Simulation summary

## YFe$_4$B (space group P6/mmm)
DFT-r2SCAN results
volume: 13.1 Å³ per atom

## Zr$_2$SnS$_6$ (space group C2/m)
r2SCAN+rVV10 results
volume: 24.3 Å³ per atom

## Sr2ZrSe4 (space group P21/c)
r2SCAN+rVV10 results
volume: 27.4 Å³ per atom

## LiPbNdIrO$_6$ (space group P2$_1$)
DFT-r2SCAN results
volume: 14.0 Å³ per atom

## CoTa$_2$O$_7$ (space group P1)
r2SCAN+U+rVV10 results
volume: 13.1 Å³ per atom

## molybdenum(VI) sulfide (space group P-1)
DFT-r2SCAN results
volume: 21.9 Å³ per atom

## Ga$_2$Ge$_3$Bi$_5$ (space group I4/mmm)
r2SCAN+rVV10 results
volume: 25.9 Å³ per atom

## MgNiBeSn (space group F-43m)
DFT-r2SCAN results
volume: 14.6 Å³ per atom

## manganese aluminum (space group I4$_1$/amd)
DFT-r2SCAN results
volume: 13.9 Å³ per atom

## Pd$_{12}$Ag$_6$Hg$_{14}$Cd$_{15}$S$_{10}$ (space group P-4m2)
r2SCAN+rVV10 results
volume: 20.4 Å³ per atom

## YSnRuO6 (space group P-31c)
DFT-r2SCAN results
volume: 12.8 Å³ per atom

## LaCu$_5$Si (space group Cm), spin polarization neglected
DFT-r2SCAN results
volume: 15.6 Å³ per atom

## Fe2CuAl3 (space group P4/mmm)
DFT-PBEsol results
volume: 11.9 Å³ per atom

## GaHfN$_2$ (space group P3m1)
DFT-r2SCAN results
volume: 11.5 Å³ per atom

## In$_7$Si (space group R-3m)
DFT-r2SCAN results
volume: 26.5 Å³ per atom

## ordered Hf$_{0.5}$Zr$_{0.5}$SnO$_3$ (space group P2$_1$/c)
r2SCAN+rVV10 results
volume: 13.8 Å³ per atom